DFT results

Calculations on tetragonal PbY2O2 (I4/mmm) with r2SCAN+rVV10 yield a transparency bandwidth above the lowest plasmon energy of 0.30 eV, a spectral bandwidth of optical hyperbolicity of 1.99 eV, a chroma √(a*² + b*²) of 43, a L* value of 72, an a* (redness/greenness) of 23 and a colour coordinate b* of 37.
With r2SCAN meta-GGA, we obtain for Heusler Co2MnSb (Fm-3m) a transparency bandwidth above the lowest plasmon energy of 0.12 eV, a spectral bandwidth of optical hyperbolicity of 0.00 eV, a chroma √(a*² + b*²) of 6, a L* value of 75, an a* (redness/greenness) of -6 and a colour coordinate b* of -3.
Calculations on cubic CdAl5O8 (F-43m) with r2SCAN meta-GGA yield a transparency bandwidth above the lowest plasmon energy of 5.04 eV, a spectral bandwidth of optical hyperbolicity of 0.00 eV, a chroma √(a*² + b*²) of 12, a L* value of 15, an a* (redness/greenness) of 6 and a colour coordinate b* of -10.
Calculations on tetragonal Sr2TaNb4O9 (P4/mmm) with r2SCAN meta-GGA yield a transparency bandwidth above the lowest plasmon energy of 0.00 eV, a spectral bandwidth of optical hyperbolicity of 0.49 eV, a chroma √(a*² + b*²) of 21, a L* value of 67, an a* (redness/greenness) of -12 and a colour coordinate b* of 18.
With r2SCAN+rVV10, we obtain for orthorhombic LiLa3Se4 (Cmmm) a transparency bandwidth above the lowest plasmon energy of 0.00 eV, a spectral bandwidth of optical hyperbolicity of 0.00 eV, a chroma √(a*² + b*²) of 4, a L* value of 45, an a* (redness/greenness) of -3 and a colour coordinate b* of 2.
With r2SCAN+rVV10, we obtain for tetragonal Sn4Se4Br (I4/m) a transparency bandwidth above the lowest plasmon energy of 0.00 eV, a spectral bandwidth of optical hyperbolicity of 0.18 eV, a chroma √(a*² + b*²) of 3, a L* value of 76, an a* (redness/greenness) of -1 and a colour coordinate b* of -3.
With r2SCAN+rVV10, we obtain for monoclinic Sr2Y3Te6 (C2/m) a transparency bandwidth above the lowest plasmon energy of 1.29 eV, a spectral bandwidth of optical hyperbolicity of 0.01 eV, a chroma √(a*² + b*²) of 9, a L* value of 59, an a* (redness/greenness) of -7 and a colour coordinate b* of -6.
Calculations on Heusler Co2FeGa with r2SCAN meta-GGA yield a transparency bandwidth above the lowest plasmon energy of 0.00 eV, a spectral bandwidth of optical hyperbolicity of 0.00 eV, a chroma √(a*² + b*²) of 15, a L* value of 86, an a* (redness/greenness) of -10 and a colour coordinate b* of 12.